DFT results

Q: What does r2SCAN+rVV10 give for Ru substituting for Ti in 1T-TiS2 (P-3m1) (1 in 9)?
A: The unit-cell edge length a is 3.376 Å, the cell length c is 5.775 Å, the mean dopant–neighbour distance over the 6 closest atoms is 2.406 Å and the change in average atomic volume is -1.441 %.

Task: estimate the PET-MAD-S 1.6 (machine-learned potential) result for the (110) surface of ordered InTe0.5S0.5 (Pmn21) (film thickness 15.6 Å).
Answer: surface energy γ 0.3 J/m²

Q: What does rev-vdW-DF2 give for the (110) surface of Mg4ZnSn3 (P4/mmm) (11.3 Å film)?
A: The average DOS within approximately ±0.2 eV of the Fermi level is 0.400 states/eV per atom.

Task: estimate the HISS result for TbAl2Ge2 (P-3m1).
Answer: maximum site-projected spin moment 5.538 μB

Task: estimate the PBEsol result for the neutral point defect V_Si in BaCu2Si (R-3m) (periodic cell with 32 atoms).
Answer: average DOS within approximately ±0.4 eV of the Fermi level 0.495 states/eV per atom

Task: estimate the PBEsol result for the (110) surface of half-Heusler ErAuSn (F-43m) (film thickness 4.7 Å).
Answer: work function 3.5 eV

Q: What does HSE06 give for the point defect W_Mn in NaCl-type MnN (1 of 16 replaced) (remark: not the ground state)?
A: The total magnetization of the cell is 57 μB and the maximum site-projected spin moment is 3.769 μB.

Q: What does HSE06 give for the point defect I_Te in kotulskite (PdTe) (P63/mmc) (1 of 16 replaced)?
A: The average DOS within approximately ±0.4 eV of the Fermi level is 0.419 states/eV per atom.

Task: estimate the r²SCAN result for the (010) surface of Pd8AgZn2 (Immm) (film thickness 10.3 Å).
Answer: average DOS within approximately ±0.2 eV of the Fermi level 0.975 states/eV per atom

Q: What does TM give for the neutral point defect Ge_i in SrRu2GeP (I4mm) (periodic cell with 25 atoms)?
A: The average DOS within approximately ±0.4 eV of the Fermi level is 0.360 states/eV per atom.

Task: estimate the rVV10 result for NbSn2S6 (C2/m).
Answer: formation energy per atom -0.7 eV atom⁻¹

Q: What does r2SCAN+SOC give for the neutral point defect Tl_i in HgTl2F2 (I4/mmm) (25 atoms per supercell, pure elements as reference)?
A: The ΔEf is 1.3 eV.

Q: What does r²SCAN give for the (100) surface of Cs2HfCl4Br2 (C2/m) (film thickness 12.7 Å)?
A: The electron affinity (EA) is 2.2 eV.

Task: estimate the PBEsol result for BaSr2Cu (R-3m).
Answer: average DOS within approximately ±0.2 eV of the Fermi level 1.104 states/eV per atom, ⟨vF⟩ 2.300 10⁵ m/s, isotropic shear modulus μ (Hill approximation) 4.88 GPa, E_Hill 13.05 GPa, C11 24.25 GPa and C12 7.88 GPa

Experiment gives CdTe (phase not stated) an ionisation energy of 5.78 eV (p-type, quoted as hole affinity).
Task: estimate the LDA result for the (10-10) surface of wurtzite CdTe (P63mc) (15.8 Å film).
Answer: ionization energy 5.4 eV

Task: estimate the r²SCAN result for the (11-20) surface of Mg4IrRhGe2 (P-6m2) (10.7 Å film).
Answer: surface energy γ 1.3 J/m²